First-principles data

| compound | system | theory | remark | EB(Pt 4f7/2) (EF = 0, calibrated to one experimental line) [eV] | platinum 4f7/2 core-electron binding energy shift (ΔCEBE) from the same level in the substrate [eV] |
|---|---|---|---|---|---|
| bare Pt(111) slab | surface Pt atom (bonded to 9 Pt, and to F of the adsorbate; 0.1 Å above the adsorbate-free surface's top heavy atom; one of 2 alike) beside reacted F2 (split into 2 × F (on Pt)), coverage 0.94 × 10¹⁴ cm⁻² | PBEsol ΔSCF on r2SCAN+rVV10 geometries | its lab check passed, but had no case like this; other products may be lower | 71.44 | 0.38 |